superlattice of alternating (110) layers of perovskite SrTiO3 and CaHfO3, alternating 1 and 1 cation planes, zero stress
functional: GGA-PBEsol
remark: not checked against measurements
E − 0.5 E(perovskite SrTiO3) − 0.5 E(perovskite CaHfO3): 94.0 meV per formula unit